With PW91, we obtain for a Pt4Pd(100) slab [No. 12] (thickness t = 12.0 Å) a density of states within about 0.2 eV of the Fermi level of 1.813 states/eV per atom.